Computed values

[AM05] Ag2PtCuAl2 (C2): average DOS within approximately ±0.2 eV of the Fermi level = 0.310 states/eV per atom
[DFT-r2SCAN] Ti5Mo (Cmmm): average DOS within approximately ±0.2 eV of the Fermi level = 1.276 states/eV per atom